Simulation summary

Calculations on VSnS4 [P21/c, #14] with PET-OMat-S (machine-learned potential) yield a mean atomic volume of 19.7 Å^3/atom. Calculations on Hf4Ni4BiSb3 [Fmm2] with r2SCAN+D3(BJ) yield a mean atomic volume of 20.8 Å^3/atom. With r2SCAN, we obtain for Cu2ZnGeTe2Se2 [Fmm2, #42] a mean atomic volume of 24.5 Å^3/atom. With PBEsol, we obtain for Fe5IrCo8 [Amm2, #38] a mean atomic volume of 11.0 Å^3/atom. With r2SCAN+SOC, we obtain for Zr4PdAu [P4/mmm] a mean atomic volume of 20.5 Å^3/atom. Calculations on InGa4NAs4 [R3m] with r2SCAN yield a mean atomic volume of 21.2 Å^3/atom. Calculations on BaCaBiBr [R-3m, #166] with PBEsol yield a mean atomic volume of 38.2 Å^3/atom. Calculations on Ba5SeS3Te [Imm2] with PBEsol yield a mean atomic volume of 34.7 Å^3/atom.